Crystal; Space group; System; Functional; Remark; Result
V2MnCoAs2; R3m, #160; -4.5% biaxial strain in the (11-20) plane, other dimensions held; GGA-PBE; -; "average nearest-neighbor distance 2.267 Å; shortest Mn nearest-neighbour distance 2.206 Å; longest Mn–neighbour distance in the first coordination sphere 2.376 Å"
Li2VNbO6; R3, #146; on the lattice of Li2TaNbO6; GGA-PBE; -; "average nearest-neighbor distance 1.859 Å; average V-site bond length (6 nearest neighbors) 1.960 Å"
NiBi; P63/mmc; on the lattice of NiSb; GGA-PBEsol; -; "average nearest-neighbor distance 2.565 Å; average Bi-site bond length (6 nearest neighbors) 2.591 Å"
MgCuAl4O8; F-43m, #216; +2% uniaxial strain along [001], other dimensions held; GGA-PBEsol; -; "average nearest-neighbor distance 1.928 Å; shortest Al nearest-neighbour distance 1.917 Å; longest Al–neighbour distance in the first coordination sphere 1.946 Å"
ordered InP0.5As0.5; I-42d, #122; +2.4% biaxial strain in the (100) plane, other dimensions held; GGA-PBEsol; -; "average nearest-neighbor distance 2.613 Å; shortest P nearest-neighbour distance 2.593 Å; longest P–neighbour distance in the first coordination sphere 2.594 Å"
ZrTi3NbN5; I4mm, #107; +2.4% biaxial strain in the (001) plane, other dimensions held; r²SCAN; -; "average nearest-neighbor distance 2.128 Å; shortest Zr nearest-neighbour distance 2.220 Å; longest Zr–neighbour distance in the first coordination sphere 2.250 Å"
ordered Hf0.5Ti0.5O2; P-4m2, #115; on the lattice of HfZrO4; GGA-PBEsol; doubtful; average nearest-neighbor distance 1.999 Å
MnVP2; P-3m1; on the lattice of MnVAs2; GGA-PBEsol; -; "average nearest-neighbor distance 2.451 Å; average P-site bond length (6 nearest neighbors) 2.463 Å"
Pb3Si4C3Ge4; R3m, #160; on the lattice of Sn3Si4C3Ge4; r2SCAN+rVV10; -; "average nearest-neighbor distance 2.214 Å; mean first-shell distance at the Pb site 2.976 Å"
ZrTa4C5; C2/m; +2.4% biaxial strain in the (001) plane, other dimensions held; r²SCAN; -; "average nearest-neighbor distance 2.242 Å; shortest Zr nearest-neighbour distance 2.308 Å; longest Zr–neighbour distance in the first coordination sphere 2.356 Å"
LaYNb2O8; C2, #5; +2.25% shear strain between [100] and [010]; GGA-PBEsol; -; "average nearest-neighbor distance 1.962 Å; shortest O nearest-neighbour distance 1.847 Å; longest O–neighbour distance in the first coordination sphere 1.932 Å"
FeGeSi; Fmmm, #69; +3% biaxial strain in the (001) plane, other dimensions held; GGA-PBEsol; -; "average nearest-neighbor distance 2.491 Å; shortest Ge nearest-neighbour distance 2.491 Å; longest Ge–neighbour distance in the first coordination sphere 3.106 Å"
GeSc2Se2Te2; Imm2, #44; -3.6% uniaxial strain along [001], other dimensions held; GGA-PBE; -; "average nearest-neighbor distance 2.684 Å; shortest Se nearest-neighbour distance 2.571 Å; longest Se–neighbour distance in the first coordination sphere 2.896 Å"
CuGaAsBr; I212121, #24; +1.12% shear strain between [100] and [010]; GGA-PBE; -; "average nearest-neighbor distance 2.436 Å; shortest As nearest-neighbour distance 2.350 Å; longest As–neighbour distance in the first coordination sphere 2.430 Å"
ordered Ta0.5Nb0.5C; P-6, #174; +2.4% biaxial strain in the (0001) plane, other dimensions held; r²SCAN; -; "average nearest-neighbor distance 2.195 Å; shortest Ta nearest-neighbour distance 2.221 Å; longest Ta–neighbour distance in the first coordination sphere 2.252 Å"
KLaNb2O6; P4/mmm; +5.4% shear strain between [001] and [100]; r²SCAN; -; "average nearest-neighbor distance 2.164 Å; shortest Nb nearest-neighbour distance 1.987 Å; longest Nb–neighbour distance in the first coordination sphere 2.037 Å"
Sr4Cl5F3; P-43m, #215; on the lattice of Ca4Cl5F3; r²SCAN; -; "average nearest-neighbor distance 2.712 Å; average Sr-site bond length (8 nearest neighbors) 2.740 Å"
WC-type VN; P-6m2, #187; +3% uniaxial strain along [1-100], other dimensions held; GGA-PBEsol; -; "average nearest-neighbor distance 2.054 Å; shortest V nearest-neighbour distance 2.054 Å; longest V–neighbour distance in the first coordination sphere 2.075 Å"
HfTiSe2Te2; -; freestanding sheet; GGA-PBE; -; "average nearest-neighbor distance 2.669 Å; vertical distance between the top and bottom atoms 3.359 Å; length of lattice vector a 3.755 Å; lattice parameter b 6.525 Å; average Ti-site bond length (6 nearest neighbors) 2.701 Å"
ordered Sn0.2Si0.3Ge0.5; R3m, #160; -2.25% biaxial strain in the (11-20) plane, other dimensions held; GGA-PBE; -; "average nearest-neighbor distance 2.444 Å; shortest Si nearest-neighbour distance 2.372 Å; longest Si–neighbour distance in the first coordination sphere 2.470 Å"
ordered PbS0.2Te0.8; I4/mmm, #139; +2.25% shear strain between [001] and [100]; GGA-PBE; -; "average nearest-neighbor distance 3.151 Å; shortest S nearest-neighbour distance 2.980 Å; longest S–neighbour distance in the first coordination sphere 3.241 Å"
Bi2TaNbO8; Pm, #6; +3% uniaxial strain along [100], other dimensions held; GGA-PBEsol; -; "average nearest-neighbor distance 2.038 Å; shortest Ta nearest-neighbour distance 1.904 Å; longest Ta–neighbour distance in the first coordination sphere 2.106 Å"
Si2CGe; Cm, #8; +2.4% shear strain between [010] and [001]; GGA-PBEsol; -; "average nearest-neighbor distance 2.024 Å; shortest C nearest-neighbour distance 1.904 Å; longest C–neighbour distance in the first coordination sphere 1.999 Å"
zinc-blende ZnS; F-43m, #216; +1% uniaxial strain along [110], other dimensions held; GGA-PBE; -; "average nearest-neighbor distance 2.363 Å; shortest S nearest-neighbour distance 2.363 Å; longest S–neighbour distance in the first coordination sphere 2.368 Å"
Hg6SeTe5; Cmmm, #65; on the lattice of Cd6SeTe5; r²SCAN; -; "average nearest-neighbor distance 2.972 Å; average Hg-site bond length (6 nearest neighbors) 3.015 Å"
MgTiGeO5; Amm2, #38; +4.5% biaxial strain in the (100) plane, other dimensions held; GGA-PBEsol; -; "average nearest-neighbor distance 1.950 Å; shortest Mg nearest-neighbour distance 2.032 Å; longest Mg–neighbour distance in the first coordination sphere 2.279 Å"
BiSeCl; Pnma, #62; +1.12% shear strain between [010] and [001]; PBE+D3(BJ); -; "average nearest-neighbor distance 2.836 Å; shortest Cl nearest-neighbour distance 2.939 Å; longest Cl–neighbour distance in the first coordination sphere 2.952 Å"
TaW3GeSi7; Cm, #8; +4.5% uniaxial strain along [010], other dimensions held; r²SCAN; -; "average nearest-neighbor distance 2.620 Å; shortest Si nearest-neighbour distance 2.590 Å; longest Si–neighbour distance in the first coordination sphere 2.739 Å"
ordered Mg0.75Zn0.25O; C2/m, #12; +1.5% biaxial strain in the (001) plane, other dimensions held; GGA-PBE; -; "average nearest-neighbor distance 2.132 Å; shortest Mg nearest-neighbour distance 2.122 Å; longest Mg–neighbour distance in the first coordination sphere 2.162 Å"
WHfS2Se2; Pm, #6; on the lattice of WMoS2Se2; r2SCAN+D3(BJ); -; "average nearest-neighbor distance 2.456 Å; average Hf-site bond length (6 nearest neighbors) 2.541 Å"
hexagonal MoP; -; +2.4% biaxial strain in the (0001) plane, other dimensions held; GGA-PBEsol; -; "average nearest-neighbor distance 2.473 Å; shortest Mo nearest-neighbour distance 2.473 Å; longest Mo–neighbour distance in the first coordination sphere 2.473 Å"
MgZr2O5; Cmcm; on the lattice of MgTi2O5; GGA-PBE; -; "average nearest-neighbor distance 1.931 Å; average Zr-site bond length (6 nearest neighbors) 2.034 Å"